Computed values

At the r2SCAN level, orthorhombic PdTi₂Zn₃ (Fmmm) shows an elastic stiffness constant C11 of 134 GPa, an elastic stiffness constant C12 of 86.2 GPa, an elastic stiffness constant C13 of 83.9 GPa, an elastic stiffness constant C22 of 246 GPa, an elastic stiffness constant C23 of 89.1 GPa and an elastic stiffness constant C33 of 251 GPa. According to r2SCAN, orthorhombic Nb₁₂Pt₃Rh (Pmmm) has an elastic stiffness constant C44 of 67.5 GPa, an elastic stiffness constant C55 of 68.0 GPa and an elastic stiffness constant C66 of 67.9 GPa. According to r2SCAN, tetragonal Ag₂MgSc₂ (P4/mbm) has an elastic stiffness constant C11 of 104 GPa, an elastic stiffness constant C12 of 62.7 GPa, an elastic stiffness constant C13 of 61.6 GPa, an elastic stiffness constant C33 of 95.4 GPa, an elastic stiffness constant C44 of 19.8 GPa and an elastic stiffness constant C66 of 28.5 GPa. According to r²SCAN+rVV10, C9H12ClN (P-1) has an elastic stiffness constant C24 of -0.8 GPa, an elastic stiffness constant C25 of -0.9 GPa, an elastic stiffness constant C26 of -0.1 GPa, an elastic stiffness constant C34 of -0.2 GPa, an elastic stiffness constant C35 of 1.0 GPa and an elastic stiffness constant C36 of 1.9 GPa. According to r²SCAN+rVV10, CaGe3Se4 (Pm) has an elastic stiffness constant C44 of 11.9 GPa, an elastic stiffness constant C55 of 8.6 GPa, an elastic stiffness constant C66 of 46.5 GPa, an elastic stiffness constant C15 of 5.9 GPa, an elastic stiffness constant C25 of 2.7 GPa and an elastic stiffness constant C35 of -1.1 GPa. According to r²SCAN+U, triclinic BaFe₂O₈P₂ (P1) has an elastic stiffness constant C11 of 181 GPa, an elastic stiffness constant C12 of 72.2 GPa, an elastic stiffness constant C13 of 43.9 GPa, an elastic stiffness constant C22 of 192 GPa, an elastic stiffness constant C23 of 44.4 GPa and an elastic stiffness constant C33 of 73.1 GPa. At the r2SCAN level, V3SiC (Pnma) shows an elastic stiffness constant C11 of 345 GPa, an elastic stiffness constant C12 of 174 GPa, an elastic stiffness constant C13 of 140 GPa, an elastic stiffness constant C22 of 383 GPa, an elastic stiffness constant C23 of 134 GPa and an elastic stiffness constant C33 of 439 GPa. According to r²SCAN+rVV10, triclinic C₁₈H₁₈N₈Pd (P1̄) has an elastic stiffness constant C11 of 15.9 GPa, an elastic stiffness constant C12 of 14.4 GPa, an elastic stiffness constant C13 of 8.4 GPa, an elastic stiffness constant C22 of 19.7 GPa, an elastic stiffness constant C23 of 7.1 GPa and an elastic stiffness constant C33 of 39.5 GPa.